At the SevenNet-0 (machine-learned potential) level, the (010) surface of V3C in Pnma (9.8 Å film) shows a surface formation energy of 3.07 J/m2.

At the PET-MAD-S 1.6 (machine-learned potential) level, Pt2TiZrSi2 in R3m, No. 160 shows a volume of 17.9 Å³ per atom.